Computed values

compound; space group; system; method; remark; formation enthalpy [eV/atom]
HfSnSe4; Imma, orthorhombic; -; PBEsol; -; -0.78
Co4GeSi; Pmc21, orthorhombic; ferromagnetically ordered; r²SCAN; doubtful: it includes the strain energy of another functional's geometry; -0.18